Calculations on Ti5HfSb2 (space group P-4m2) with PET-OMat-S (machine-learned potential) yield a polycrystalline shear modulus in the Voigt-Reuss-Hill approximation of 26.51 GPa, an E$_{Hill}$ of 73.43 GPa, a C11 of 185.8 GPa, a C12 of 69.00 GPa, a C13 of 68.36 GPa and a C33 of 173.3 GPa.

Calculations on AlGa$_2$P$_2$Sb (space group P3m1, no. 156) with GGA-PBEsol yield a polycrystalline shear modulus in the Voigt-Reuss-Hill approximation of 38.72 GPa, an E$_{Hill}$ of 98.18 GPa, a C11 of 126.6 GPa, a C12 of 46.57 GPa, a C13 of 36.38 GPa and a C33 of 142.6 GPa.

With MACE-MPA-0 (machine-learned potential), we obtain for Mo$_4$Ti$_3$ (space group R3m, no. 160) a polycrystalline shear modulus in the Voigt-Reuss-Hill approximation of 58.45 GPa, an E$_{Hill}$ of 158.6 GPa, a C11 of 260.7 GPa, a C12 of 138.4 GPa, a C13 of 152.6 GPa and a C33 of 247.6 GPa.

With SevenNet-l3i5 (machine-learned potential), we obtain for BaEu$_4$Y (space group P4/mmm, no. 123) a polycrystalline shear modulus in the Voigt-Reuss-Hill approximation of 6.25 GPa, an E$_{Hill}$ of 16.50 GPa, a C11 of 22.94 GPa, a C12 of 6.79 GPa, a C13 of 14.03 GPa and a C33 of 24.57 GPa.

Calculations on ordered Ba$_{0.5}$Ca$_{0.5}$AuAs$_{0.25}$P$_{0.75}$ (space group Cm, no. 8) with PET-OMAD-S (machine-learned potential) yield a polycrystalline shear modulus in the Voigt-Reuss-Hill approximation of 37.89 GPa, an E$_{Hill}$ of 95.69 GPa, a highest Gamma-point phonon wavenumber of the calculated cell of 291.8 cm^-1, an E$_{mix}$ (ref. BaCaAu$_2$As$_2$ and BaCaAu$_2$P$_2$, both P-3m1) of 2.316 meV per atom, a polycrystalline Poisson's ratio ν (Hill average) of 0.263 and a longitudinal acoustic velocity (polycrystalline average) of 3.853 km/s.

With SG4, we obtain for ordered Cs$_{1.5}$Rb$_{0.5}$NaSb (space group P3m1, no. 156) a polycrystalline shear modulus in the Voigt-Reuss-Hill approximation of 7.68 GPa, an E$_{Hill}$ of 18.92 GPa, a C11 of 25.18 GPa, a C12 of 8.05 GPa and a C13 of 6.74 GPa.

Calculations on Ni$_2$SbSn (space group P-6m2, no. 187) with PET-OMat-S (machine-learned potential) yield a polycrystalline shear modulus in the Voigt-Reuss-Hill approximation of 45.83 GPa, an E$_{Hill}$ of 121.1 GPa, a C11 of 157.5 GPa, a C12 of 98.08 GPa, a C13 of 82.25 GPa and a C33 of 177.8 GPa.

With GGA-PBEsol, we obtain for Pb$_3$SnTe$_4$ (space group R-3m, no. 166) a polycrystalline shear modulus in the Voigt-Reuss-Hill approximation of 28.28 GPa, an E$_{Hill}$ of 70.24 GPa, a C11 of 81.62 GPa, a C12 of 19.19 GPa and a C13 of 35.02 GPa.

With GGA-PBEsol, we obtain for CoGe$_2$Ir (space group Pmc2$_1$, no. 26) a polycrystalline shear modulus in the Voigt-Reuss-Hill approximation of 80.30 GPa, an E$_{Hill}$ of 210.9 GPa, a polycrystalline Poisson's ratio ν (Hill average) of 0.313, a longitudinal acoustic velocity (polycrystalline average) of 4.979 km/s, an aggregate shear-wave velocity V$_S$ of 2.597 km/s and an elastic-constant Debye temperature T$_D$ of 360.5 K.

Calculations on Sr2Zn3NiSi4N2 (space group C222) with PET-OMat-S (machine-learned potential) yield a polycrystalline shear modulus in the Voigt-Reuss-Hill approximation of 40.20 GPa, an E$_{Hill}$ of 104.5 GPa, a highest Gamma-point phonon wavenumber of the calculated cell of 991.9 cm^-1, an E$_{mix}$ (ref. SrNi$_2$Si$_2$N and SrZn$_2$Si$_2$N, both I4/mmm) of -8.774 meV per atom, a polycrystalline Poisson's ratio ν (Hill average) of 0.300 and a longitudinal acoustic velocity (polycrystalline average) of 5.456 km/s.

Calculations on Mo$_3$V$_4$Zr (space group P4/mmm, no. 123) with PET-OMat-S (machine-learned potential) yield a polycrystalline shear modulus in the Voigt-Reuss-Hill approximation of 26.89 GPa, an E$_{Hill}$ of 76.73 GPa, a C11 of 215.6 GPa, a C12 of 193.3 GPa, a C13 of 128.3 GPa and a C33 of 239.6 GPa.

With GGA-PBEsol, we obtain for In$_2$O$_6$SnSr (space group R3, no. 146) a polycrystalline shear modulus in the Voigt-Reuss-Hill approximation of 53.49 GPa, an E$_{Hill}$ of 142.4 GPa, a C11 of 238.7 GPa, a C12 of 129.4 GPa and a C13 of 90.28 GPa.

With PET-OMAD-S (machine-learned potential), we obtain for α-IrV a polycrystalline shear modulus in the Voigt-Reuss-Hill approximation of 116.6 GPa, an E$_{Hill}$ of 307.2 GPa, a polycrystalline Poisson's ratio ν (Hill average) of 0.317, a longitudinal acoustic velocity (polycrystalline average) of 5.369 km/s, an aggregate shear-wave velocity V$_S$ of 2.777 km/s and an elastic-constant Debye temperature T$_D$ of 390.1 K.

With PET-OMat-S (machine-learned potential), we obtain for Al$_2$NiTi (space group Cmcm, no. 63) a polycrystalline shear modulus in the Voigt-Reuss-Hill approximation of 60.03 GPa, an E$_{Hill}$ of 156.1 GPa, a polycrystalline Poisson's ratio ν (Hill average) of 0.300, a longitudinal acoustic velocity (polycrystalline average) of 6.780 km/s, an aggregate shear-wave velocity V$_S$ of 3.625 km/s and an elastic-constant Debye temperature T$_D$ of 493.4 K.

Calculations on Mg5HgO6 (space group Amm2) with PET-MAD-S 1.6+D3(BJ) (machine-learned potential) yield a polycrystalline shear modulus in the Voigt-Reuss-Hill approximation of 44.77 GPa, an E$_{Hill}$ of 120.4 GPa, a polycrystalline Poisson's ratio ν (Hill average) of 0.345, a longitudinal acoustic velocity (polycrystalline average) of 6.246 km/s, an aggregate shear-wave velocity V$_S$ of 3.041 km/s and an elastic-constant Debye temperature T$_D$ of 444.9 K.

With LDA, we obtain for ordered In$_{0.75}$Al$_{0.25}$Sb$_{0.25}$As$_{0.75}$ (space group Amm2, no. 38) a polycrystalline shear modulus in the Voigt-Reuss-Hill approximation of 27.75 GPa, an E$_{Hill}$ of 71.94 GPa, a polycrystalline Poisson's ratio ν (Hill average) of 0.296, an empirical Vickers hardness estimate of 4.191 GPa, a longitudinal acoustic velocity (polycrystalline average) of 4.207 km/s and an aggregate shear-wave velocity V$_S$ of 2.264 km/s.

With PET-OMat-S (machine-learned potential), we obtain for HfMoRhZr (space group F-43m, no. 216) a polycrystalline shear modulus in the Voigt-Reuss-Hill approximation of 65.85 GPa, an E$_{Hill}$ of 174.5 GPa, a C11 of 284.9 GPa, a C12 of 106.2 GPa, a C44 of 53.60 GPa and a polycrystalline Poisson's ratio ν (Hill average) of 0.325.

Calculations on PdAuIn2 (space group Fm-3m) with PET-OMAD-S (machine-learned potential) yield a polycrystalline shear modulus in the Voigt-Reuss-Hill approximation of 5.44 GPa, an E$_{Hill}$ of 16.04 GPa, a C11 of 106.2 GPa, a C12 of 105.3 GPa, a C44 of 15.95 GPa and a polycrystalline Poisson's ratio ν (Hill average) of 0.475.

Calculations on SrPtZn2 (space group R-3m) with PET-OMat-S (machine-learned potential) yield a polycrystalline shear modulus in the Voigt-Reuss-Hill approximation of 20.81 GPa, an E$_{Hill}$ of 55.75 GPa, a C11 of 130.2 GPa, a C12 of 69.16 GPa, a C13 of 23.52 GPa and a C33 of 72.36 GPa.

With GGA-PBEsol, we obtain for ordered Mg$_{0.5}$Cd$_{0.25}$Zn$_{0.25}$S (space group R3m, no. 160) a polycrystalline shear modulus in the Voigt-Reuss-Hill approximation of 44.45 GPa, an E$_{Hill}$ of 113.4 GPa, a C11 of 140.5 GPa, a C12 of 59.10 GPa and a C13 of 51.89 GPa.

With MACE-MPA-0 (machine-learned potential), we obtain for Al$_2$NiPt (space group Cm, no. 8) a polycrystalline shear modulus in the Voigt-Reuss-Hill approximation of 52.47 GPa, an E$_{Hill}$ of 142.1 GPa, a polycrystalline Poisson's ratio ν (Hill average) of 0.353, a longitudinal acoustic velocity (polycrystalline average) of 4.985 km/s, an aggregate shear-wave velocity V$_S$ of 2.373 km/s and an elastic-constant Debye temperature T$_D$ of 332.0 K.

With GGA-PBEsol, we obtain for Ga4Al2P5Sb (space group P3m1) a polycrystalline shear modulus in the Voigt-Reuss-Hill approximation of 40.09 GPa, an E$_{Hill}$ of 102.3 GPa, a C11 of 129.2 GPa, a C12 of 51.12 GPa, a C13 of 39.77 GPa and a C33 of 164.9 GPa.

Calculations on CaPbScIn (space group F-43m) with PET-OMAD-S (machine-learned potential) yield a polycrystalline shear modulus in the Voigt-Reuss-Hill approximation of 10.31 GPa, an E$_{Hill}$ of 28.88 GPa, a C11 of 50.04 GPa, a C12 of 47.55 GPa, a C44 of 28.68 GPa and a polycrystalline Poisson's ratio ν (Hill average) of 0.401.

With PET-OMat-S (machine-learned potential), we obtain for Zr5Ru (space group Cmmm) a polycrystalline shear modulus in the Voigt-Reuss-Hill approximation of 40.41 GPa, an E$_{Hill}$ of 106.5 GPa, a polycrystalline Poisson's ratio ν (Hill average) of 0.318, a longitudinal acoustic velocity (polycrystalline average) of 4.572 km/s, an aggregate shear-wave velocity V$_S$ of 2.361 km/s and an elastic-constant Debye temperature T$_D$ of 284.0 K.